First-principles data

Crystal  Symmetry  Theory  Result
Y3NiRh  P21/m  r2SCAN  interband ε2 (0.5 eV) 58; interband ε2 (0.75 eV) 41; interband ε2 (1 eV) 34; interband ε2 (1.25 eV) 27; interband ε2 (1.5 eV) 24; interband ε2 (2 eV) 19
La3Mg7Pd4  C2/m  r2SCAN  interband ε2 (3 eV) 7.6; interband ε2 (5 eV) 4.5
ZrRhAl  Pnma  r2SCAN  interband ε2 (3 eV) 17; interband ε2 (5 eV) 8.9
Rh2TaGe  I4/mmm  r2SCAN  interband ε2 (0.5 eV) 27; interband ε2 (0.75 eV) 24; interband ε2 (1 eV) 32; interband ε2 (1.25 eV) 26; interband ε2 (1.5 eV) 24; interband ε2 (2 eV) 23
Ca2RhCu3  R-3m  r2SCAN  interband ε2 (3 eV) 8.2; interband ε2 (5 eV) 5.4
TiPd5Sn  P4/mmm  r2SCAN  interband ε2 (3 eV) 19; interband ε2 (5 eV) 6.6
Sr2Rh2As2N  C2/m  r2SCAN  interband ε2 (0.5 eV) 37; interband ε2 (0.75 eV) 27; interband ε2 (1 eV) 24; interband ε2 (1.25 eV) 19; interband ε2 (1.5 eV) 16; interband ε2 (2 eV) 9.3
PaSc2Fe2  Immm  r2SCAN  interband ε2 (3 eV) 22; interband ε2 (5 eV) 9.6
Lu3Cu4Si4  Immm  r2SCAN  interband ε2 (0.5 eV) 41; interband ε2 (0.75 eV) 20; interband ε2 (1 eV) 17; interband ε2 (1.25 eV) 15; interband ε2 (1.5 eV) 15; interband ε2 (2 eV) 21
ZrPt4In  Cmcm  r2SCAN  interband ε2 (0.5 eV) 35; interband ε2 (0.75 eV) 29; interband ε2 (1 eV) 25; interband ε2 (1.25 eV) 27; interband ε2 (1.5 eV) 27; interband ε2 (2 eV) 24
SmNiIn  P-62m  r2SCAN  interband ε2 (0.5 eV) 48; interband ε2 (0.75 eV) 34; interband ε2 (1 eV) 32; interband ε2 (1.25 eV) 21; interband ε2 (1.5 eV) 21; interband ε2 (2 eV) 23
Nb6RhZn  I4/mmm  r2SCAN  interband ε2 (0.5 eV) 152; interband ε2 (0.75 eV) 78; interband ε2 (1 eV) 57; interband ε2 (1.25 eV) 42; interband ε2 (1.5 eV) 31; interband ε2 (2 eV) 29
Ca3HfRh4  P4/mmm  r2SCAN  interband ε2 (3 eV) 6.4; interband ε2 (5 eV) 9.8
Ca2IrC  P4/mmm  r2SCAN  interband ε2 (3 eV) 5.7; interband ε2 (5 eV) 2.8
La2Zn2Ga  Cmmm  r2SCAN  interband ε2 (0.5 eV) 57; interband ε2 (0.75 eV) 40; interband ε2 (1 eV) 33; interband ε2 (1.25 eV) 28; interband ε2 (1.5 eV) 26; interband ε2 (2 eV) 20
Y3PtIn3Ge2  P-62m  r2SCAN  interband ε2 (0.5 eV) 27; interband ε2 (0.75 eV) 12; interband ε2 (1 eV) 14; interband ε2 (1.25 eV) 20; interband ε2 (1.5 eV) 22; interband ε2 (2 eV) 21